First-principles data

With r2SCAN, we obtain for CsAlSi (P-6m2) a theoretical band gap Eg of 0.31 eV.
With r2SCAN, we obtain for HfMoSn2S8 (No. 12) a density of electronic states g(E) within roughly 0.4 eV on either side of the Fermi level of 0.433 states/eV per atom.
With PET-MAD-S 1.6 (machine-learned potential), we obtain for RbCsCaH4 (No. 107) an atomic volume of 22.4 Å³ per atom.
Calculations on Sr4CaCdO6 (C2/m) with LDA (remark: doubtful) yield a harmonic average of the effective mass of holes over crystal directions of 1.612 m0.